Simulation summary

GGA-PBEsol gives SnPbCs<sub>2</sub>ICl<sub>5</sub> in Pmmm (remark: doubtful: it includes the strain energy of another functional's geometry) a mixing energy relative to Cs<sub>2</sub>PbSnCl<sub>6</sub> and Cs<sub>2</sub>PbSnI<sub>6</sub> in the P4/mmm structure of 28.97 meV per atom. GGA-PBE gives SnPbCs<sub>2</sub>I<sub>5</sub>Cl in Pmmm (remark: doubtful: the cell and its end members may not have kept one structure) a mixing energy relative to Cs<sub>2</sub>PbSnCl<sub>6</sub> and Cs<sub>2</sub>PbSnI<sub>6</sub> in the P4/mmm structure of 28.71 meV per atom.